When La6IrO12 (space group R-3) (temperature: 300, mass of: La, mass: 45.0) is calculated with Boltzmann equation in r2SCAN, with La's mass set to 45, the mean width of the phonons, as a share of their frequency, at 300 K by the Boltzmann equation in r2SCAN, with one element's mass changed is 2.09 %, the share of the lattice thermal conductivity that is tunnelling between modes at 300 K by the Boltzmann equation in r2SCAN, with one element's mass changed is 12.86 %, the share of the heat-carrying phonons' scattering that is by four-phonon collisions at 300 K by the Boltzmann equation in r2SCAN, with one element's mass changed is 4.6 % and the free path beyond which half of the heat is carried at 300 K by the Boltzmann equation in r2SCAN, with one element's mass changed is 33.0 nm.